First-principles data

Hf3Zr2N5 in Immm was studied in r²SCAN, where its average volume per atom equals 11.7 Å³ per atom. A nanosheet of Cl2FeInO2 was studied in HSEsol, where its total magnetic moment per atom equals 0.83 μ_B/atom.